Computed values

According to HSE12s, wolframite indium orthotantalate ((001) plane strained biaxially by -1%) has a calculated smallest direct gap of 5.958 eV, a strain energy Es of 2.460 meV atom⁻¹ and an average in-plane normal stress (+ tensile, − compressive) of -3.359 GPa.
At the DFT-LDA level, MgScAu2 in Fm-3m shows a D(E) averaged from about 0.2 eV below to about 0.2 eV above EF of 0.496 states/eV per atom and a Fermi-surface average of vF of 7.463 10⁵ m/s.
At the r2SCAN meta-GGA level, Mn2GaSi in P4/mmm (remark: doubtful) shows a stiffness matrix element C44 of 75.54 GPa, a ν_VRH of 0.278, a vL (polycrystal) of 5.887 km s⁻¹, a speed of sound (shear waves, polycrystal) of 3.264 km s⁻¹ and a Debye temperature (elastic) of 466.6 K.
At the r2SCAN meta-GGA level, Ba4Ta2O9 in P6_3/m shows a ΔHf of -3.23 eV per atom.
According to r2SCAN meta-GGA, Ti2Mo in P4/mmm has a D(E) averaged from about 0.2 eV below to about 0.2 eV above EF of 1.644 states/eV per atom, a Drude plasma energy ħω_p averaged over directions of 5.032 eV, a bare in-plane plasma frequency ωp,ab of 5.620 eV, a Drude plasma energy ħω_p along the c axis of 3.575 eV, an orientation-averaged ρλ product of 6.511 10⁻¹⁶ Ω m² and an in-plane ρλ product of 5.155 10⁻¹⁶ Ω m².
At the vdW-DF-cx level, Ta3NbW2Ag2 in Pmm2 shows a calculated energy gap of 0.00 eV.
At the rVV10 level, YLu3Zn2In2 in I4mm (remark: doubtful: it includes the strain energy of another functional's geometry) shows an energy of mixing ΔE_mix (reference states: Y2ZnIn and Lu2ZnIn, both in space group P4/mmm) of 1.021 meV atom⁻¹.
According to r2SCAN+rVV10, GeSiO4 in Cmmm has a ΔHf of -2.44 eV per atom.
According to DFT (PBEsol), CuBiOTe in P4/nmm ([100] axis strained uniaxially by -1.5%) has a lowest q = 0 optical phonon frequency ν_opt (minus sign if imaginary) of 49.91 cm⁻¹.
At the LAK level, GaAl3N3As in R3m shows a D(E) averaged from about 0.2 eV below to about 0.2 eV above EF of 0.090 states/eV per atom.
According to HSE06 hybrid DFT, ZnPb3Te4 in P-43m has a calculated energy gap of 0.33 eV.
At the r2SCAN meta-GGA level, BaSr5Si2O10 in Fmm2 ((001) plane strained biaxially by -1.2%) shows a strain energy Es of 2.277 meV atom⁻¹ and an average in-plane normal stress (+ tensile, − compressive) of -2.094 GPa.